## monoclinic ZrO2 in #14, Nb_{Zr}-V_{O} associate, charge +2, spin 1/2, on the O site with 3 Zr at a mean 2.09 Å, about C1 symmetry, nucleus: Zr with 6 O at 2.04 to 2.24 Å, 3.57 Å from the atom with the most spin
HSE results
remark: not checked against measurements
⁹¹Zr quadrupole coupling constant C_Q: -49.7 MHz
EFG asymmetry parameter η: 0.86